Simulation summary

| Formula | Space group | System | Theory | Remark | Result |
|---|---|---|---|---|---|
| Ni7Si3 (100) | C2/m, #12 | 17.9 Å film | DFT-r2SCAN | - | mean distance to the closest neighbouring atom 2.312 Å; height difference between the highest and lowest nuclei in the film 16.48 Å; shortest nearest-neighbor distance 2.273 Å |
| ordered W0.5Mo0.5 (010) | Amm2, #38 | 8.9 Å film | v2-sregTM | doubtful | DOS within ~0.2 eV of E_F 0.864 states/eV per atom |
| Mg2MnPd3 | P-3m1, #164 | neutral palladium-on-manganese antisite, 36-atom cell | DFT-r2SCAN | not the ground state | DOS within ~0.4 eV of E_F 0.382 states/eV per atom; spin polarisation in the vicinity of the Fermi level -14.00 %; total spin moment m_s of the cell 23.23 Bohr magnetons; largest single-site spin moment (m_max) 4.158 Bohr magnetons |
| Br6K2SnSr | R3, #146 | - | DFT (LDA) | - | calculated largest gap near E_F 3.180 eV; calculated energy gap between occupied and unoccupied states 3.180 eV |
| HNiOF | R3m | - | mTASK | - | largest single-site spin moment (m_max) 1.762 Bohr magnetons |
| Pt2Te (11-20) | P63/mmc, #194 | 7.8 Å film | DFT-r2SCAN | - | DOS within ~0.2 eV of E_F 0.502 states/eV per atom |
| PPdSc (010) | Pnma, #62 | 7.6 Å film | vdW-DF-C09 | doubtful: it includes the strain energy of another functional's geometry | surface formation energy 2.1 J/m^2 |
| P3Pd7ScSr2 | I-4m2, #119 | yttrium atom occupying a strontium lattice site, 1 in 4 | DFT-r2SCAN | - | DOS within ~0.4 eV of E_F 0.355 states/eV per atom |
| CuMo4Nb5 (110) | P4/mmm, #123 | 9.1 Å film | DFT-PBEsol | - | DOS within ~0.2 eV of E_F 1.008 states/eV per atom |
| lanthanum pyrosilicate (110) | C2/m, #12 | 17.0 Å film | HISS | - | ionization energy 7.0 eV |
| Zr4MoIn3 | P4/mmm | Ta substituting for Zr (13-fold site), 1 in 16 | DFT-HSE06 | - | substitution energy 0.3 eV |
| Cu2In3 | P-3m1, #164 | neutral copper vacancy, 30-atom cell, In-rich | r2SCAN+SOC | doubtful: it includes the strain energy of another functional's geometry | E_form -0.2 eV |
| HfAuAg | I4mm | neutral C interstitial, 27-atom cell, from the pure elements | DFT-PBEsol | - | E_form 2.1 eV |
| MoTa8 (101) | I4/mmm, #139 | 12.3 Å film | DFT-PBEsol | - | workfunction 3.9 eV |
| Ta2AgAl3 | P63/mmc | (10-10) surface, 9.0 Å film | DFT-r2SCAN | - | workfunction 4.3 eV |
| At2Pb | P63mc, #186 | two-dimensional structure, 4 layers | DFT (LDA) | - | calculated E_g 1.6 eV |
| BaTiV2O8 | C2/m | P substituting for O (site 1 of 3), 1 in 32 | DFT-HSE06 | doubtful | calculated largest gap near E_F 1.564 eV |
| AgCuGaInTe4 | I-4, #82 | mercury atom occupying a gallium lattice site, 12.5% Hg | DFT-r2SCAN | - | a 6.288 Å; unit cell dimension c 12.40 Å; doped-site bond distance d_avg, averaged over the 4 nearest neighbours 2.806 Å; relative change in volume per atom 0.500 % |
| In3Ni7 (010) | C2/m, #12 | 5.7 Å film | BLYP | - | DOS within ~0.2 eV of E_F 1.117 states/eV per atom |
| Al5W | P6322, #182 | lead atom occupying a tungsten lattice site, 1 in 8 | DFT-r2SCAN | - | DOS within ~0.4 eV of E_F 0.289 states/eV per atom |
| Cs2AgCoI2Cl4 | C2/m | - | DFT-HSE06 | - | mean nearest-neighbour distance of Cl 2.264 Å; mean nearest-neighbour distance of I 2.658 Å |
| As3GaIn3N (010) | Cm, #8 | 10.1 Å film | DFT-PBEsol | - | surface formation energy 0.4 J/m^2 |
| nickel(II) selenite (100) | Pnma, #62 | 5.8 Å film | DFT-PBEsol | not the ground state | total magnetic moment per atom 0.4 μB/atom |
| Ag2Au3In2 | C2/m, #12 | - | MACE-MPA-0 (machine-learned potential) | - | ΔE_f -0.1 eV/atom |
| HgMg2S2Se2Zn | C2, #5 | - | WC | - | speed of sound (longitudinal, polycrystalline) 4.150 km/s; transverse sound velocity v_t of the polycrystalline aggregate 1.887 km/s; Debye characteristic temperature from elastic data 218.4 K |
| Zr2Sn3S10 | P-3m1 | neutral S-on-Sn antisite (site 2 of 2), 45-atom cell | DD-RSH-CAM | - | calculated largest gap near E_F 2.001 eV; calculated energy gap between occupied and unoccupied states 2.001 eV |
| Mo5Nb2Ta (100) | I4/mmm, #139 | 9.0 Å film | HSE12s | doubtful: it includes the strain energy of another functional's geometry | surface formation energy 3.0 J/m^2 |
| As2CdCs2Zn | P-4m2, #115 | - | DFT-PBEsol | - | volumetric mass density 5.627 g cm⁻³; mean distance to the closest neighbouring atom 2.977 Å; Cd–neighbour distance averaged over the 4 closest atoms 2.709 Å; Zn–neighbour distance averaged over the 4 closest atoms 2.709 Å |
| In3Ir2RhTi2Zr | Amm2, #38 | - | PET-MAD-S 1.6 (machine-learned potential) | - | Voigt–Reuss–Hill shear modulus 52.03 GPa; modulus of elasticity (Hill average) 139.1 GPa; highest Γ-point phonon frequency of the simulation cell 252.3 cm⁻¹; Zr3Ir2RhIn3–Ti3Ir2RhIn3 mixing energy (P-62m endmembers as reference) 16.71 meV/atom; Poisson's ratio (Voigt–Reuss–Hill average) 0.337; speed of sound (longitudinal, polycrystalline) 4.440 km/s |
| HfS2TaTe2 | P3m1, #156 | bromine atom occupying a tellurium lattice site (next to 3 Ta), 25% Br | vdW-DF-cx | - | DOS within ~0.4 eV of E_F 0.461 states/eV per atom |
| Fe2RuZr3 | P4/mmm, #123 | - | DFT-r2SCAN | - | total magnetic moment per atom 0.3 μB/atom |
| Au2Ni4Sn7 (001) | C2/m, #12 | 8.2 Å film | DFT-r2SCAN | - | workfunction 4.8 eV |